Computed values

At the vdW-DF-cx level, TlAcOF2 (space group P4/nmm) shows a magnetization M of 0.0 μB per atom.